DFT results

## sodium chromium selenide (NaCrSe2) (P-3m1), chromium-site manganese, site fraction 1/9
DFT-LDA results
net spin moment of the cell: 28 μB
largest spin moment on one atom: 4.178 μB

## Sb2Te5, neutral antimony-on-tellurium antisite defect (4-fold site) in a sheet, 35 atoms/cell
HSE06 hybrid DFT results
remark: doubtful
net spin moment of the cell: 1 μB

## VMo3S6Se2 (P-6m2), neutral molybdenum-on-sulfur antisite defect (site 2 of 3), 36 atoms/cell
r2SCAN+rVV10 results
net spin moment of the cell: 4.914 μB
largest spin moment on one atom: 1.940 μB

## Ge2MnTe4 (R-3m), Fe substituting for Mn, 1 in 4
HSE06 hybrid DFT results
net spin moment of the cell: 14.77 μB
largest spin moment on one atom: 4.287 μB

## CrMnSb2O8 (Cmmm), neutral Mn-on-Sb antisite, 24-atom cell
M11 results
remark: not the ground state
net spin moment of the cell: 16 μB
largest spin moment on one atom: 4.052 μB

## CN (Pnnm), Ni substituting for N, 1 in 24
TM results
net spin moment of the cell: 1.002 μB
largest spin moment on one atom: 0.304 μB

## copper chromium gallium oxide (Cu2CrGaO4) (C2/m), copper-site zinc, site fraction 1/8
r2SCAN+rVV10 results
net spin moment of the cell: 1 μB
largest spin moment on one atom: 2.568 μB

## indium aluminum oxide (InAlO3) (R3), neutral aluminum vacancy defect (site 1 of 2), 40 atoms/cell
DFT (PBEsol) results
net spin moment of the cell: 3 μB
largest spin moment on one atom: 0.280 μB

## calcium tungsten oxide (CaWO4) (I41/a), tungsten-site iron, doped with 12.5% iron
r2SCAN meta-GGA results
net spin moment of the cell: 2 μB
largest spin moment on one atom: 1.361 μB

## cadmium mercury selenide (Cd2HgSe3) (R3), neutral cadmium vacancy defect (site 2 of 2), 24 atoms/cell
SCAN+rVV10 results
remark: doubtful: the moment doesn't fit the electron count, so bands are partly filled on this k-mesh
net spin moment of the cell: 1.337 μB
largest spin moment on one atom: 0.159 μB

## α-Ge3N4, germanium-site boron (site 2 of 2), site fraction 1/12
r2SCAN meta-GGA results
net spin moment of the cell: 1 μB
largest spin moment on one atom: 0.279 μB

## Fe9PtPdNi (Amm2), neutral N interstitial, 24-atom cell
HSE06 hybrid DFT results
net spin moment of the cell: 57.47 μB
largest spin moment on one atom: 3.226 μB

## InSbO3 (R3m), antimony-site lead, site fraction 1/7
MS0 results
net spin moment of the cell: 1 μB
largest spin moment on one atom: 0.246 μB

## LiF2H (P63/mmc), neutral F vacancy, 32-atom cell
mTASK results
net spin moment of the cell: 1 μB
largest spin moment on one atom: 0.384 μB

## orthorhombic CuGeO3 (Pmma), germanium-site lithium, site fraction 1/6
r2SCAN+rVV10 results
remark: not the ground state; doubtful: two programs disagree under rVV10
net spin moment of the cell: 5.011 μB
largest spin moment on one atom: 0.755 μB

## Zn2RbBO3Cl2 (R32), boron-site germanium, site fraction 1/4
DFT (PBEsol) results
net spin moment of the cell: 1 μB
largest spin moment on one atom: 0.122 μB